Computed values

compound, space group, system, theory, remark, formation energy [eV per atom]
ordered InP0.4As0.6, "I-4m2, #119", -, HSE06, -, -0.34
SbAsO3, "P21/c, #14", "two-dimensional crystal, layer number N = 1", rVV10, -, -1.31
Mg3BN3, P4/mmm, -, PET-OMat-S (machine-learned potential), -, -0.87
Ag6TiZr2Hf3, "Cmm2, #35", -, GGA-PBEsol, -, -0.13
HfV2O7, Pa-3, -, SCAN+rVV10, doubtful: it includes the strain energy of another functional's geometry, -2.99
CoFe3N4, "P-43m, #215", -, PET-OMat-S (machine-learned potential), -, -0.16
Sn3Cl8, "P21/c, #14", -, BEEF-vdW, doubtful: it includes the strain energy of another functional's geometry, -1.07
MoTaHf2Ge2, "Pmc21, #26", -, r²SCAN, -, -0.67
Pb2GeSe4, Ama2, -, r²SCAN, -, -0.51
SrRuPb2O6, P21/c, -, HSE06, doubtful: it includes the strain energy of another functional's geometry, -1.32
PdCo3, "I4/mmm, #139", -, vdW-DF2, doubtful: it includes the strain energy of another functional's geometry, 0.15
Bi2Sb4Se4Te5, "Cm, #8", "two-dimensional crystal, layer number N = 1", N12, doubtful: it includes the strain energy of another functional's geometry, -0.21
Li8SO3, "Pm-3m, #221", -, optB88-vdW, -, -1.83
CaAuAgIn, F-43m, -, PET-OMAD-S (machine-learned potential), -, -0.46
TlPbCsBr6, "P312, #149", -, r²SCAN, -, -1.21
Ta3GeSi5, "C2, #5", -, rev-vdW-DF2, doubtful: it includes the strain energy of another functional's geometry, -0.38